DFT results

[LDA] polar orthorhombic (Pca21) Hf₀.₅Zr₀.₅O₂ with Ba on 6.25% of the cation sites and compensating vacancies on 3.12% of the O sites, in-plane lattice fixed to the polar phase's (111) plane at +2% biaxial strain, most stable orientation of this phase, one Hf₁₅Zr₁₅Ba₂O₆₂ special quasirandom structure (remark: not checked against measurements; the polar phase is strongly distorted; the best-oriented polar phase is strongly distorted): energy above the polar Pca2_1 film = 0.0 meV per formula unit
[LDA] HfO₂ with the monoclinic P21/c structure, Y acceptors on 12.5% of the cation sublattice, O-site vacancies (3.12%) providing charge compensation, in-plane lattice fixed to the polar phase's (001) plane at +2% biaxial strain, most stable orientation of this phase, one Hf₂₈Y₄O₆₂ special quasirandom structure (remark: not checked against measurements): energy above the polar Pca2_1 film = -53.1 meV per formula unit
[PBEsol] Ba-doped, O-deficient tetragonal Hf₀.₅Zr₀.₅O₂ (P42/nmc) with Ba on 3.12% of cation sites and compensating vacancies on 1.56% of O sites, in-plane lattice fixed to the polar phase's (001) plane at +2% biaxial strain, most stable orientation of this phase, one Zr₁₆Hf₁₅BaO₆₃ special quasirandom structure (remark: the same calculation in r2SCAN+rVV10 missed its lab check; the tetragonal cell is distorted, and is tetragonal only on average): energy above the polar Pca2_1 film = 50.1 meV per formula unit
[r2SCAN+rVV10] polar orthorhombic (Pca21) Hf₀.₅Zr₀.₅O₂ with Y on 12.5% of the cation sites and compensating vacancies on 3.12% of the O sites, in-plane lattice fixed to the polar phase's (001) plane at +2% biaxial strain, most stable orientation of this phase, one Hf₁₄Zr₁₄Y₄O₆₂ special quasirandom structure (remark: not checked against measurements): energy above the polar Pca2_1 film = -16.2 meV per formula unit
[r2SCAN+rVV10] (Al, Ta)-codoped t-Hf₀.₅Zr₀.₅O₂ (P42/nmc) with dopants on 6.25% and 6.25% of cation sites, respectively, in-plane lattice fixed to the polar phase's (001) plane at -2% biaxial strain, most stable orientation of this phase, one Hf₁₄Zr₁₄Al₂Ta₂O₆₄ special quasirandom structure (remark: this method missed its lab check; the tetragonal cell is distorted, and is tetragonal only on average): energy above the polar Pca2_1 film = 14.7 meV per formula unit
[HSE06 on r2SCAN+rVV10 geometries] Gd-substituted Pbca HfO₂ (antipolar orthorhombic), Gd/(all cations) = 12.5%, compensating O vacancy site fraction = 3.12%, in-plane lattice fixed to the polar phase's (111) plane at 0% biaxial strain, most stable orientation of this phase, one Hf₂₈Gd₄O₆₂ special quasirandom structure (remark: not checked against measurements): energy above the polar Pca2_1 film = -0.2 meV per formula unit
[PBEsol] tetragonal (P42/nmc) ZrO2 with Be on 3.12% of the cation sites and compensating vacancies on 1.56% of the O sites, clamped to the polar phase's (001) plane at -2% biaxial strain, in its own lowest orientation, one quasi-random Zr31BeO63 cell (remark: the same calculation in r2SCAN+rVV10 missed its lab check): energy above the polar Pca2_1 film = -24.2 meV per formula unit
[r2SCAN+rVV10] ZrO₂ (Pca2₁), epitaxial constraint: polar phase (101), biaxial strain +1%, orientation chosen by lowest energy for this phase (remark: not checked against measurements): energy above the polar Pca2_1 film = -0.4 meV per formula unit
[HSE06 on r2SCAN+rVV10 geometries] antiferroelectric orthorhombic (Pbca) HfO₂ doped with nitrogen at 3.12% of the anion sites and compensated by vacancies at 1.56% of the oxygen sites, in its most stable orientation for a coherent match to the (001) plane of the polar polymorph under 0% biaxial strain, Hf₃₂O₆₁N₂ supercell (remark: not checked against measurements): energy above the polar Pca2_1 film = -11.5 meV per formula unit
[r²SCAN] Ga-doped, O-deficient tetragonal Hf₀.₅Zr₀.₅O₂ (P42/nmc) with Ga on 12.5% of cation sites and compensating vacancies on 3.12% of O sites, in-plane lattice fixed to the polar phase's (001) plane at -2% biaxial strain, most stable orientation of this phase, one Hf₁₄Zr₁₄Ga₄O₆₂ special quasirandom structure (remark: the same calculation in r2SCAN+rVV10 missed its lab check; the tetragonal cell is distorted, and is tetragonal only on average): energy above the polar Pca2_1 film = -36.6 meV per formula unit
[HSE06 on r2SCAN+rVV10 geometries] Y-doped, O-deficient tetragonal HfO₂ (P42/nmc) with Y on 6.25% of cation sites and compensating vacancies on 1.56% of O sites, in-plane lattice fixed to the polar phase's (001) plane at -3% biaxial strain, most stable orientation of this phase, one Hf₃₀Y₂O₆₃ special quasirandom structure (remark: the same calculation in r2SCAN+rVV10 missed its lab check): energy above the polar Pca2_1 film = 3.6 meV per formula unit
[r2SCAN+rVV10] antiferroelectric orthorhombic (Pbca) Hf₀.₅Zr₀.₅O₂ doped with nitrogen at 3.12% of the anion sites and compensated by vacancies at 1.56% of the oxygen sites, in-plane lattice fixed to the polar phase's (111) plane at +2% biaxial strain, most stable orientation of this phase, one Hf₁₆Zr₁₆O₆₁N₂ special quasirandom structure (remark: not checked against measurements): energy above the polar Pca2_1 film = -5.4 meV per formula unit